First-principles data

Ba3SrAu2O (space group C2/m), uniaxial strain ε = -1% along [010]; r2SCAN; cell parameter a 7.320 Å; b 16.73 Å; lattice constant c 4.995 Å; crystallographic density Dx 6.752 g/cm³; ⟨dNN⟩ 2.865 Å; shortest Sr–X distance (X in the first shell) 2.498 Å
Hf3Sc3Ru4Ir2 (space group P4/mmm); r²SCAN+rVV10; ΔHf -0.92 eV atom⁻¹
PbNiC2O6 (space group R-3m), under 2.5 GPa pressure; LAK; hole effective mass (harmonic mean over directions) 3.244 m_e; maximum site-projected spin moment 1.754 μ_B
PbVO3 (space group P21/m), nonmagnetic calculation; TM (remark: doubtful: it includes the strain energy of another functional's geometry); energy relative to the ferromagnetically initialized configuration 394.8 meV per V atom
Ge2C (space group C2221); HSE06; theoretical band-gap energy 0.00 eV
ordered Cd0.5Hg0.25Zn0.25Se (space group Imm2); Stillinger-Weber (force field); average volume per atom 26.5 Å3/atom
CrCu2 (space group Pnma); PBEsol (remark: not the ground state; doubtful); density of states within about 0.4 eV of the Fermi energy 0.920 states/eV per atom
Ta4FeP (space group P4/mcc), +1.2% biaxial strain in the (001) plane; r2SCAN; optical reflectivity at a wavelength of 589 nm 54.48 %; 589 nm refractive index 4.450; Im(ñ) at 589 nm 3.066; 193 nm refractive index 2.004; Im(ñ) at 193 nm 2.534
SrGeCl6 (space group Fm-3m); rev-vdW-DF2 (remark: doubtful); hole effective mass (harmonic mean over directions) 2.211 m_e
YbH4P2 (space group I41/amd); MS0 (remark: doubtful: it includes the strain energy of another functional's geometry); ΔHf -0.43 eV atom⁻¹
3R-tantalum disulfide (space group R3m), uniaxial strain ε = +1% along [1-100]; r²SCAN+D3(BJ); strain averaged over the two transverse directions -0.206 %
Si7C (space group Pm), under 7.5 GPa pressure; PBEsol; theoretical band-gap energy 0.00 eV